DFT results

r2SCAN+DMFT at 600 K with a fixed double counting gives rhombohedral Fe3 Ga1 Hf1 Ti1 (R3m) (double counting: fixed, bands: r2scan, kelvin: 600) a proportion of states on the magnetic ions at the poorer edge of the DMFT band gap, defined as 0 if the gap is absent or set by a broad band of 0.00 %.
r2SCAN+DMFT at 600 K with a fixed double counting predicts that Mn4NiRhGaSi (Pmm2) (double counting: fixed, kelvin: 600) has a proportion of states on the magnetic ions at the poorer edge of the DMFT band gap, defined as 0 if the gap is absent or set by a broad band of 0.00 %.
r2SCAN+DMFT at 600 K with a fixed double counting predicts that hexagonal C3 Si1 V4 (P63/mmc) has a proportion of states on the magnetic ions at the poorer edge of the DMFT band gap, defined as 0 if the gap is absent or set by a broad band of 0.00 %.
PBEsol+DMFT at 600 K with a fixed double counting predicts that tetragonal Al1 Cr1 Ga2 Ru4 (I4/mmm) (double counting: fixed, kelvin: 600) has a proportion of states on the magnetic ions at the poorer edge of the DMFT band gap, defined as 0 if the gap is absent or set by a broad band of 0.00 %.
r2SCAN+DMFT at 600 K with a fixed double counting predicts that orthorhombic Ge2 Mn1 Ti1 (Pbam) has a proportion of states on the magnetic ions at the poorer edge of the DMFT band gap, defined as 0 if the gap is absent or set by a broad band of 0.00 %.
r2SCAN+DMFT at 600 K with a fixed double counting gives tetragonal Co1 Fe6 Pt2 (I4/mmm) (double counting: fixed, bands: r2scan, kelvin: 600) a proportion of states on the magnetic ions at the poorer edge of the DMFT band gap, defined as 0 if the gap is absent or set by a broad band of 0.00 % and a mean long-time local moment on iron in dynamical mean-field theory of 2.27 μB.
PBEsol+DMFT at 600 K with a fixed double counting gives tetragonal O6 Ta2 V1 (P42/mnm) (double counting: fixed, bands: pbesol, kelvin: 600) a proportion of states on the magnetic ions at the poorer edge of the DMFT band gap, defined as 0 if the gap is absent or set by a broad band of 5 %.
r2SCAN+DMFT at 600 K with a fixed double counting gives hexagonal As1 B1 Mn6 Nb6 Si4 (P-62m) (double counting: fixed, bands: r2scan, kelvin: 600) a proportion of states on the magnetic ions at the poorer edge of the DMFT band gap, defined as 0 if the gap is absent or set by a broad band of 0.00 %.
r2SCAN+DMFT at 600 K with a fixed double counting predicts that tetragonal Mn8 Nb3 Zr1 (P-4m2) (double counting: fixed, bands: r2scan, kelvin: 600) has a proportion of states on the magnetic ions at the poorer edge of the DMFT band gap, defined as 0 if the gap is absent or set by a broad band of 0.00 %.
PBEsol+DMFT at 600 K with a fixed double counting predicts that Mg2ZrCrC2N2 (P63/mmc) (double counting: fixed, bands: pbesol, kelvin: 600) has a proportion of states on the magnetic ions at the poorer edge of the DMFT band gap, defined as 0 if the gap is absent or set by a broad band of 0.00 %.
r2SCAN+DMFT at 600 K with a fixed double counting predicts that MnFe4N5 (I-4) (double counting: fixed, bands: r2scan, kelvin: 600) has a proportion of states on the magnetic ions at the poorer edge of the DMFT band gap, defined as 0 if the gap is absent or set by a broad band of 0.00 %.
PBEsol+DMFT at 600 K with a fixed double counting predicts that V2CrAl (F-43m) (double counting: fixed, bands: pbesol, kelvin: 600) has a proportion of states on the magnetic ions at the poorer edge of the DMFT band gap, defined as 0 if the gap is absent or set by a broad band of 0.00 %.